r²SCAN+rVV10 run on rhombohedral Sn3PoS8 [#166] finished: exfoliation energy = 15.5 meV/Å², layer exfoliation energy (ΔE_exf) = 62 meV atom⁻¹, exfoliation energy relative to a lower-energy bulk stacking = 15.9 meV/Å²
r²SCAN+rVV10 run on rhombohedral platinum monobromide (PtBr) [#166] finished: exfoliation energy = 19.1 meV/Å², layer exfoliation energy (ΔE_exf) = 56 meV atom⁻¹, monolayer E_vac − E_VBM = 5.73 eV
r²SCAN+rVV10 run on tetragonal HfTaSe [#129] finished: exfoliation energy = 33.5 meV/Å², layer exfoliation energy (ΔE_exf) = 68 meV atom⁻¹, N(EF) of the monolayer = 0.64 per eV per atom, single-layer work function Φ = 4.06 eV, vertical distance between the top and bottom atoms of a layer = 7.17 Å
r²SCAN+rVV10 run on tetragonal Ba2Zn [#139] finished: exfoliation energy = 40.7 meV/Å², layer exfoliation energy (ΔE_exf) = 229 meV atom⁻¹, N(EF) of the monolayer = 0.94 per eV per atom, single-layer work function Φ = 2.90 eV, vertical distance between the top and bottom atoms of a layer = 3.77 Å
r²SCAN+rVV10 run on rhombohedral PaOSeI [#160] finished: exfoliation energy = 20.0 meV/Å², layer exfoliation energy (ΔE_exf) = 65 meV atom⁻¹, electrostatic potential step across the monolayer = 0.42 eV
r²SCAN+rVV10 run on monoclinic PdAsSe4 [#10] finished: exfoliation energy = 24.1 meV/Å², layer exfoliation energy (ΔE_exf) = 91 meV atom⁻¹, exfoliation energy relative to a lower-energy bulk stacking = 24.7 meV/Å², N(EF) of the monolayer = 0.43 per eV per atom, single-layer work function Φ = 5.28 eV
r²SCAN+rVV10 run on monoclinic indium monoselenide (InSe) [#12] finished: exfoliation energy = 19.7 meV/Å², layer exfoliation energy (ΔE_exf) = 113 meV atom⁻¹, monolayer E_vac − E_VBM = 5.68 eV, monolayer electron affinity = 3.61 eV
r²SCAN+rVV10 run on monoclinic Pd2CrTe6 [#12] finished: exfoliation energy = 24.9 meV/Å², layer exfoliation energy (ΔE_exf) = 111 meV atom⁻¹, exfoliation energy relative to a lower-energy bulk stacking = 31.1 meV/Å², N(EF) of the monolayer = 0.19 per eV per atom, single-layer work function Φ = 5.06 eV
r²SCAN+rVV10 run on monoclinic CoRhTe4 [#10] finished: exfoliation energy = 41.1 meV/Å², layer exfoliation energy (ΔE_exf) = 174 meV atom⁻¹, N(EF) of the monolayer = 0.50 per eV per atom, single-layer work function Φ = 5.19 eV, vertical distance between the top and bottom atoms of a layer = 3.05 Å
r²SCAN+rVV10 run on orthorhombic Ge4Se9 [#29] finished: exfoliation energy = 12.3 meV/Å², layer exfoliation energy (ΔE_exf) = 59 meV atom⁻¹, electrostatic potential step across the monolayer = 0.06 eV, vertical distance between the top and bottom atoms of a layer = 3.98 Å, interlayer d-spacing of the bulk = 6.05 Å
r²SCAN+rVV10 run on Ba2IrGa [R3m] finished: exfoliation energy = 33.0 meV/Å², layer exfoliation energy (ΔE_exf) = 137 meV atom⁻¹, N(EF) of the monolayer = 0.85 per eV per atom, single-layer work function Φ = 2.49 eV, vertical distance between the top and bottom atoms of a layer = 4.13 Å
r²SCAN+rVV10 run on RhSeF [C2/m] finished: exfoliation energy = 22.9 meV/Å², layer exfoliation energy (ΔE_exf) = 79 meV atom⁻¹, monolayer E_vac − E_VBM = 6.02 eV, monolayer electron affinity = 4.72 eV
r²SCAN+rVV10 run on monoclinic TiNbS4 [#12] finished: exfoliation energy = 22.8 meV/Å², layer exfoliation energy (ΔE_exf) = 76 meV atom⁻¹, N(EF) of the monolayer = 0.37 per eV per atom, single-layer work function Φ = 5.60 eV, vertical distance between the top and bottom atoms of a layer = 2.98 Å
r²SCAN+rVV10 run on monoclinic Cu2SnTe2 [#15] finished: exfoliation energy = 21.4 meV/Å², layer exfoliation energy (ΔE_exf) = 85 meV atom⁻¹, monolayer E_vac − E_VBM = 4.26 eV
r²SCAN+rVV10 run on tetragonal BaCrC [#129] finished: exfoliation energy = 59.0 meV/Å², layer exfoliation energy (ΔE_exf) = 138 meV atom⁻¹, N(EF) of the monolayer = 0.65 per eV per atom, single-layer work function Φ = 2.98 eV, net magnetisation M of the isolated layer = 3.07 μB per formula unit
r²SCAN+rVV10 run on triclinic arsenic triselenide (As2Se3) [#2] finished: exfoliation energy = 18.3 meV/Å², layer exfoliation energy (ΔE_exf) = 101 meV atom⁻¹, electrostatic potential step across the monolayer = 0.02 eV, vertical distance between the top and bottom atoms of a layer = 2.73 Å